amorphous In-Ga-Zn-O (In:Ga:Zn = 4:1:1), O atom (bonded to 3 In and 1 Zn; 3.01 Å from the defect) at an O vacancy (charge 0; the missing O was bonded to 3 In; nearest metals In at 1.5 Å, In at 2.3 Å, In at 2.8 Å, In at 3.8 Å and In at 3.9 Å) by r2SCAN meta-GGA (remark: not checked against measurements; a learned potential made the glass; includes a lasting rearrangement of the glass; with the core hole its sign may differ) -> O 1s BE shift (initial state only) vs. mean O BE of the defect-free film -0.44 eV, initial-state O 1s core-level binding energy shift relative to the same atom in the defect-free structure 0.03 eV
the transition state for diffusion of O into the stepped Ir(211) surface, the most weakly bound atom of an adsorbed layer of 5.5 O atoms/nm² (4 per cell), with the others left on the surface, between its most stable site up to 2.15 Å deep and that 2.15 to 4.3 Å deep by rev-vdW-DF2 -> vertical offset of O above the highest atoms of the clean substrate -3.00 angstrom, shortest O–Ir distance 1.92 angstrom, distance from O to its nearest O neighbor in the adlayer 4.68 angstrom, Bader effective charge of O -0.85 e
zirconium (P6₃/mmc), Fe hopping between interstitial positions by RPBE on r2SCAN geometries (remark: not checked against measurements) -> dissolution energy of Fe at the rate-limiting saddle point (reference: bulk iron) 1.33 eV
α-cristobalite SiO₂ cut along the (101) plane and hydroxylated to 4.9 Q³ Si–OH groups per nm², etch step (*NH)SiF(CH3)2 + HCl(g) → *NH2 + SiClF(CH3)2(g) (HCl breaking the last Si-N back bond), simulation box with 1.63 nm² in-plane area by transition-state theory on HSE06-D3(BJ)//r2SCAN+rVV10 with a ωB97M-V cluster correction (remark: r2SCAN+rVV10 missed its lab check on barriers; a higher saddle may lie on the way; the saddle covers only a later part of the step) -> log₁₀[r(1 Torr, 25 °C)/s⁻¹] for reaction from the gas phase (r per free site) -3.7, log₁₀[r(1 Torr, 250 °C)/s⁻¹] for reaction from the gas phase (r per free site) -1.3, log₁₀[r(1 Torr, 600 °C)/s⁻¹] for reaction from the gas phase (r per free site) 0.0, log10 of the rate constant in s⁻¹ for reaction from the adsorbed state at 25 °C -0.8, log10 of the rate constant in s⁻¹ for reaction from the adsorbed state at 250 °C 4.6, log10 of the rate constant in s⁻¹ for reaction from the adsorbed state at 600 °C 7.6
reaction PtF₆* → PtF₅* + F* on Si-terminated PtSi(011) (axes b < a < c) precovered with 17.7 Pt per nm², slab area 1.58 × 10⁻¹⁴ cm² per cell by optB88-vdW//rev-vdW-DF2 (remark: the same calculation in rev-vdW-DF2 missed its lab check on clean surfaces' barriers) -> energy barrier for the surface reaction from the adsorbed initial state 0.80 eV, transition-state level on the energy profile, with the gas-phase reactant as zero -3.24 eV, ETS(covered) − ETS(clean), both relative to the gas phase 3.37 eV
amorphous Ga-Zn mixed oxide with a molar Ga-to-Zn ratio of 1:5, O atom (bonded to 1 Ga and 3 Zn at 1.91 to 2.14 Å), quenched, defect-free, sample ID 7 by r2SCAN meta-GGA (remark: such values missed their lab check; a learned potential made the glass) -> C_Q(¹⁷O) -2.52 MHz, quadrupolar asymmetry parameter ηQ 0.44
HfO2 (Pca21), Y on Hf's site next to Y on Hf's site, charge -1, spin 1/2, about C1 symmetry, nucleus: O with 2 Hf at 2.05 to 2.09 Å and 2 Y at 2.19 to 3.02 Å, 2.67 Å from the atom with the most spin by DD-PBE0 on HSE06 geometries (remark: this charge is never the stable one; the electron may be partly the host's own) -> a_iso(¹⁷O) -8.69 MHz, ¹⁷O anisotropic hfi parameter (A∥ − a)/2 -9.71 MHz, e²qQ/h for ¹⁷O 1.55 MHz, net spin within the atom's Voronoi cell 0.056 electrons
amorphous In-Zn oxide (In:Zn = 1:5), O atom (bonded to 1 In and 3 Zn; 3.87 Å from the defect) at interstitial H (charge -1; as H on metal; nearest metals Zn at 1.6 Å, Zn at 1.8 Å, Zn at 2.2 Å, Zn at 3.3 Å and Zn at 3.3 Å) by HSE06 on r2SCAN geometries (remark: such values missed their lab check; a learned potential made the glass; usually not the lowest form at this charge; includes a lasting rearrangement of the glass) -> C_Q(¹⁷O) -2.06 MHz
bare Ru(0001), band of the symmetric C-H stretch of CH3 bonded to Si (one mode per cell) at the reacting site before the step SiMe3* → SiMe2* + Me* (earlier: SiMe3(NMe2) dissociates at its bond to NMe2), 1.0 nm² cell by rev-vdW-DF2 -> average bond length for the stretching mode 1.105 angstrom
amorphous In-Zn oxide (In:Zn = 1:2), O atom (bonded to 1 In and 3 Zn at 1.93 to 2.11 Å), defect-free, quenched sample 4 by HSE06 on r2SCAN geometries (remark: such values missed their lab check; a learned potential made the glass) -> C_Q(¹⁷O) 2.93 MHz
beta-gallia (C2/m), O vacancy neighboring a substitutional S impurity at the O site (V_O–S_O), most favourable atomic arrangement for each defect charge by r2SCAN meta-GGA (remark: not checked against measurements) -> lowest eigenvalue of the elastic dipole tensor in charge state +2, with the Fermi level at the VBM (positive for lattice expansion) 10.9 eV, elastic dipole tensor, middle principal component, q = +2, EF at VBM, positive if the defect expands the lattice 18.7 eV, largest principal elastic dipole component, q = +2, Fermi level referenced to and set at the VBM (positive sign for lattice dilation) 25.2 eV
shorted metal-ferroelectric-metal structure of Pca2_1 HfO₂(001) with W(110) as top and bottom electrodes, 8 cation planes thick, bcc W strained to fit the film, abrupt single-domain model, polarization counted from cubic fluorite, with 1/2 H added for each outermost cation at its top interface, polarized toward the top interface by LDA on r2SCAN+rVV10 geometries (remark: the same calculation in HSE06 missed its lab check) -> n-type Schottky barrier with polarisation pointing away from the interface 1.51 eV, n-type SBH (polarization into the interface) 1.82 eV, EF − EV at the interface that the polarisation points away from 2.80 eV, depth of the valence-band maximum below the electrode Fermi level (P toward the interface) 2.49 eV
rutile-structured SnO₂ (110) surface without adsorbates, etch step SF4(g) → F (on 1 Sn) + SF3 (on 1 O) (SF4 breaking its S-F bond), simulation box with 1.29 nm² in-plane area by HSE06-D3(BJ)//r2SCAN+rVV10 (remark: not checked against measurements; sensitive to the slab's thickness) -> energy of the product state with respect to the non-interacting reactants -1.97 eV
first TS of aqueous H₂O₂-mediated Ga-P bond oxidation in the GaP model cluster GaCl₂(H₂O)-PH₂, 3 further explicit waters, etchant at 1 mol/L, multistep oxidation; at this point: H transfer by ωB97M-V/SMD//B3LYP-D4 -> WBI(Ga–P_leaving) 0.80, intrinsic atomic orbital (IAO) charge on the Ga center 0.85 e, IAO charge q(P) of the leaving atom 0.07 e
bare (100)-oriented germanium surface with asymmetric dimers in a primitive (2×2) pattern, C atom (in C6H18N3Zr; bonded to 3 H and N; C-N 1.45 Å; one of 5 alike) of the adsorbed product of the step Zr(NMe2)4 → Zr(NMe2)3* + NMe2*, adsorption density 0.78 nm⁻² by r2SCAN ΔSCF on r2SCAN+rVV10 geometries (remark: its lab check passed, but had no case like this; the product may have lower forms) -> BE(C 1s) relative to E_vac of the surface prior to adsorption (single-line experimental calibration) 291.18 eV
hydroxylated α-Al₂O₃(0001) (15.3 bridging OH/nm²), band of the Si-O stretch of O bonded to two Al and Si (one mode per cell) at the reacting site after the step O-H* + Si(nPr)Cl3 → O-Si(nPr)Cl2* + HCl, computational cell 1.4 nm² in area by r2SCAN+rVV10 (remark: the product may have lower forms) -> average bond length for the stretching mode 1.611 angstrom, longitudinal interatomic force constant (Cartesian IFC) of the bond 28.6 eV/Å², relative contribution of the named vibration to the band 77 %
the transition state of the gas-phase protolysis BHBr2 + H2 → BH2Br + HBr, singlet path by ωB97X-D3(BJ) -> breaking B–Br bond length 2.28 angstrom, MBO of the breaking B–Br bond 0.66, interatomic distance of the H–H bond undergoing cleavage 1.15 angstrom, Mayer bond index of the cleaving H–H bond 0.26, r_B–H (forming bond) 1.26 angstrom, Mayer bond order of the incipient B···H bond 0.66
iPr-amd* + H₂O₂* → HiPr-amd* + OOH* on the Co(0001) surface, HiPr-amd: N,N'-diisopropylacetamidine, iPr-amd: N,N'-diisopropylacetamidinate by r2SCAN+rVV10//rev-vdW-DF2 (remark: the same calculation in rev-vdW-DF2 missed its lab check; the path may rise further; only an estimate, as no saddle converged; a reactant or product has no intact minimum; further bonds break past the saddle) -> barrier height from the separately adsorbed reactants 0.30 eV
attack of F⁻(aq) that cleaves the Y–O linkage in Y(OH)₂(H₂O)–OSi(OH)₃ (a molecular model of yttrium silicate), plus 3 explicit H2O, etchant conc. 1 M, route beginning with attachment of the incoming group to the metal by r2SCAN-D4/SMD//B3LYP-D4 (remark: this method missed its lab check; the metal has fewer neighbors than in many solids, so may react far more easily than its film; the metal may hold too few waters; ωB97M-V's barriers on metals are below measured ones; forms with a further bridge, which can be much lower, were left out) -> decadic logarithm of the Eyring–Polanyi rate per bond in s⁻¹ at 25 °C with etchant at 1 mol dm⁻³ 7.9
CH₃OH* → CH₂OH* + H* on ethylbenzene-precovered Mo(321) (1.2 molecules/nm²), 1.67 nm² cell, PhEt: ethylbenzene by RPBE//rev-vdW-DF2 (remark: any barrier to entering the layer is left out) -> transition-state level on the energy profile, with the gas-phase reactant as zero 0.63 eV
InAl3P4 (P-43m), Hf on Al's site, an ordered alloy, in the growth that favours it most, with chemical potentials relative to the elements of -2.12 eV for Hf and -0.74 eV for Al by r2SCAN with HSE06 band edges (remark: not checked against measurements) -> defect formation energy of the +1 charge state for EF at the valence band edge 0.67 eV, defect formation energy of the -1 charge state for EF at the valence band edge 5.31 eV, ΔHf (EF = E_VBM + Eg/2) 1.87 eV
the aqueous equilibrium [Sc(H2O)7]³⁺ + Br⁻ ⇌ [ScBr(H2O)5]²⁺ + 2 H2O by LC-ωPBE-D3(BJ)/SMD//B3LYP-D4 with no outer waters (remark: the same calculation in ωB97M-V/SMD missed its lab check; the method's mean absolute error on like measurements is 10.4 log units) -> decadic logarithm of the complexation constant at 25 °C 7.4
amorphous In-Ga oxide (In:Ga = 1:2), O atom (of a hydroxyl; neighbours Ga at 2.08 Å (which has 5 O), Ga at 2.13 Å (5 O), In at 2.20 Å (6 O); H at 1.000 Å; 1.0 Å from the defect) at interstitial H (charge +1; as a hydroxyl; nearest metals In at 2.5 Å, In at 2.5 Å, In at 2.7 Å, Ga at 2.7 Å and Ga at 2.7 Å), 1 eV broadening, energy scale calibrated to ZnO's measured peak by LAK with a full core hole on r2SCAN geometries (remark: not checked against measurements; a learned potential made the glass) -> maximum cross-section σ_max of the 1st of 2 O K-edge absorption peaks 0.97 Mb, X-ray absorption cross-section σ at the 2nd of 2 O K-edge peaks 1.42 Mb
amorphous In-Ga-Zn-O (In:Ga:Zn = 1:3:2), O atom (bonded to 2 Ga and 2 Zn; 3.88 Å from the defect) at interstitial H (charge +1; as a hydroxyl; nearest metals Ga at 2.3 Å, Ga at 2.4 Å, Zn at 2.5 Å, Zn at 2.9 Å and Ga at 3.1 Å) by LAK on r2SCAN geometries (remark: such values missed their lab check; a learned potential made the glass; includes a lasting rearrangement of the glass) -> C_Q(¹⁷O) 2.95 MHz
vanadium aluminum carbide (P6₃/mmc), substitutional Ti impurity at the vanadium site (Ti_V) by r2SCAN meta-GGA (remark: not checked against measurements) -> dissolution energy of Ti with elemental bulk Ti and V as reference states -0.40 eV
monoclinic zirconium oxide (P2₁/c), substitutional Hf impurity at the Zr site neighboring a substitutional Cl impurity at the O site (Hf_Zr–Cl_O), charge 0, spin 1/2, on the O site with 3 Zr at a mean 2.09 Å, about C1 symmetry, nucleus: Zr with 7 O at 2.03 to 2.32 Å, 4.02 Å from the atom with the most spin by PBEsol on HSE06 geometries (remark: hardly checked against measurements for such a metal; the orbital term is left out, and may be large; the isotropic part lacks core polarization) -> ⁹¹Zr dipolar hyperfine term T (A∥ = a_iso + 2T) 1.32 MHz
zinc-blende ZnS (F4̄3m), Mg interstitial defect (Mgᵢ), in the lowest-energy configuration along its migration path by r2SCAN meta-GGA (remark: a rival form or path lies close; not checked against measurements) -> isotropic elastic dipole in charge state +2 with the Fermi level at the VBM (positive for lattice expansion) 13.0 eV
bare Pd(111) slab, C atom (in C2H5; bonded to 2 H and C, and to Pd of the surface) of the adsorbed product of the step ZnEt2 → ZnEt* + Et*, adsorption density 0.95 nm⁻² by PBEsol ΔSCF on r2SCAN+rVV10 geometries (remark: its lab check passed, but had no case like this; the product may have lower forms) -> C 1s BE (vs. EF, one-point calibration to experiment) 283.22 eV
monoclinic arsenic(III) selenide (P2₁/c), Cr interstitial defect (Crᵢ) by HSE06 hybrid DFT (remark: a lower state may be missing; less sure for a partly filled d or f shell; this method missed its lab check) -> (+2/+1) thermodynamic transition level above the valence band edge 1.27 eV, (+2/+1) thermodynamic transition level below the conduction band edge 0.77 eV, (+1/-2) thermodynamic transition level above the valence band edge 1.54 eV, (+1/-2) thermodynamic transition level below the conduction band edge 0.50 eV
reaction Al(CH₃)₂Cl₂* → Al(CH₃)₂Cl* + Cl* on Al-terminated D023-ZrAl₃(110) by rev-vdW-DF2 (remark: this method puts whole depositions too far uphill) -> reaction energy relative to isolated adsorbed species, without coadsorbate interactions -0.40 eV
clean Si(001)-(2×1) surface, gain peak (mostly the symmetric B-H stretch of BH2 bonded to Ge) in the infrared difference spectrum (after less before, reacting groups only, field normal to the surface, 20 cm-1 line width) of the step BH3(g) → BH2* + H* (at neighbouring atoms of two dimers in one row (bare Si and bare Ge)), computational cell 2.4 nm² in area by r2SCAN+rVV10 (remark: not checked against measurements; the product may have lower forms) -> IR intensity gain per cell, expressed as a single line of equal peak height 18 km/mol
Ge_B-doped cubic BN (F-43m) at 3.12% B-site occupancy (2.7×10^21 cm^-3), neutral dopants in a periodic supercell, undoped r2SCAN lattice parameters, without SOC by LAK on r2SCAN geometries (remark: the same calculation in HSE06 missed its lab check) -> computed band-gap change ΔEg for jellium electron doping of the pure host to the same carrier concentration -0.047 eV, optical mass m_opt with the donors replaced by host atoms and jellium at the same free-electron count 0.448 m0, bare free-carrier plasmon energy of the impurity-free host with the same number of added electrons in jellium 2.86 eV